DFT results

Calculations on (Mg, Ti) co-doped layered hexagonal GaN with 8.33% Mg and 8.33% Ti on the cation sites, layers held flat (stress-free, one quasi-random Ga40Mg4Ti4N48 cell) with r2SCAN+rVV10 (remark: not checked against measurements) yield an energy difference from the wurtzite phase, E − E_wurtzite of 350.8 meV per formula unit.